Simulation summary

## KGaH3 in P21/c
r2SCAN results
bulk modulus: 14 GPa

## Sr3TeS2 in Immm
r2SCAN+rVV10 results
shear modulus: 30 GPa
Young's modulus: 74 GPa

## Na2Sc5AlSn2O2 in I4/mmm
r2SCAN results
magnetic moment: 0.00 μB/atom

## Sc6Cu6Be14Zn3 in R-3m
r2SCAN results
magnetic moment: 0.00 μB/atom

## Li4CdGe2TeSe6 in C2
r2SCAN results
volume: 25.1 Å³/atom

## Rb7InTe4 in R-3m, (0001) surface
r2SCAN+rVV10 results
remark: about 0.4 eV more on a face of like energy
semilocal ionisation energy: 2.50 eV
semilocal electron affinity: 0.75 eV

## PtTi8Ge16O47 in P1
HSE06 results
density: 4.44 g/cm³

## Hg3Zn3Se4S2 in Fdd2
r2SCAN+rVV10 results
magnetic moment: 0.00 μB/atom